First-principles data

We ran r²SCAN+rVV10 with HSE06 band edges + a hydrogenic model with r²SCAN's band mass on interstitial Cu in BiSbTe3 (P2/m) (an ordered alloy, in the growth that favours it most, with chemical potentials relative to the elements of 0 eV for Cu) (remark: an unsure finite-size correction; a lower state may be missing; not checked against measurements) and found that its charge-state 0 formation energy (EF at the VB maximum) is 0.86 eV.
When substitutional vanadium on the Si site in zircon-type ZrSiO4 (under the most favourable growth conditions for the dopant, Δμ_V = -4.04 eV and Δμ_Si = -5.45 eV relative to the elemental phases) is calculated with r²SCAN with HSE06 band edges (remark: not checked against measurements), the charge-state +1 formation energy (EF at the VB maximum) is -2.84 eV, the charge-state 0 formation energy (EF at the VB maximum) is 0.71 eV, the charge-state -1 formation energy (EF at the VB maximum) is 5.06 eV, the charge-state -2 formation energy (EF at the VB maximum) is 11.35 eV and the ΔHf (EF = E_VBM + Eg/2) is 0.38 eV.
We ran r²SCAN with HSE06 band edges on substitutional Zn on the Al site in ordered In0.25Al0.75As (No. 215) (atomically ordered alloy, growth limit most favourable to defect formation, zinc and aluminum chemical potentials of -0.22 and -1.03 eV, respectively, measured from the elements) (remark: not checked against measurements) and found that its charge-state 0 formation energy (EF at the VB maximum) is 0.80 eV, its charge-state -1 formation energy (EF at the VB maximum) is 0.95 eV and its ΔHf (EF = E_VBM + Eg/2) is -0.12 eV.
When Co on Nb's site in B-Nb2O5 (C2/c) (in the growth that favours it most, with chemical potentials relative to the elements of -1.77 eV for Co and -7.36 eV for Nb) is calculated with r²SCAN with HSE06 band edges (remark: not checked against measurements), the charge-state -1 formation energy (EF at the VB maximum) is 4.96 eV, the charge-state -2 formation energy (EF at the VB maximum) is 6.73 eV, the charge-state -3 formation energy (EF at the VB maximum) is 9.49 eV and the ΔHf (EF = E_VBM + Eg/2) is 2.67 eV.
We ran r²SCAN+rVV10 with HSE06 band edges on P at an interstitial site in ordered Mg0.75Cd0.25Te (No. 215) (ordered alloy, under the most favorable growth conditions for the defect, Δμ_P = -0.01 eV relative to the elemental phase) (remark: a lower state may be missing; not checked against measurements) and found that its charge-state +2 formation energy (EF at the VB maximum) is 1.26 eV, its charge-state +1 formation energy (EF at the VB maximum) is 1.40 eV, its charge-state -1 formation energy (EF at the VB maximum) is 3.98 eV, its charge-state -2 formation energy (EF at the VB maximum) is 7.55 eV and its charge-state -3 formation energy (EF at the VB maximum) is 10.03 eV.
When substitutional Te on the Se site in orthorhombic antimony selenide (Wyckoff 4c, CN = 3 (Sb), d_avg = 2.87 Å, growth conditions minimizing the formation energy, with μ_Te − μ_Te(element) = -0.25 eV and μ_Se − μ_Se(element) = -0.48 eV) is calculated with r²SCAN+rVV10 with HSE06 band edges (remark: not checked against measurements), the charge-state +2 formation energy (EF at the VB maximum) is -0.29 eV, the charge-state 0 formation energy (EF at the VB maximum) is 0.21 eV and the ΔHf (EF = E_VBM + Eg/2) is 0.21 eV.
We ran r²SCAN with HSE06 band edges on Bi on Ti's site in rhombohedral BaTiO3 (R3m) (in the growth that favours it most, with chemical potentials relative to the elements of -1.72 eV for Bi and -8.81 eV for Ti) (remark: not checked against measurements) and found that its charge-state +1 formation energy (EF at the VB maximum) is -1.29 eV, its charge-state 0 formation energy (EF at the VB maximum) is 0.93 eV, its charge-state -1 formation energy (EF at the VB maximum) is 2.85 eV and its ΔHf (EF = E_VBM + Eg/2) is 0.69 eV.
We ran r²SCAN with HSE06 band edges on substitutional Au on the Sc site in ordered Sc0.125Al0.875N (No. 8) (atomically ordered alloy, growth limit most favourable to defect formation, gold and scandium chemical potentials of 0 and -3.33 eV, respectively, measured from the elements) (remark: the host itself is unstable; the chemical potentials are unsure; the defect may not keep this charge in a larger cell; an unsure finite-size correction; not checked against measurements) and found that its charge-state +3 formation energy (EF at the VB maximum) is 2.98 eV.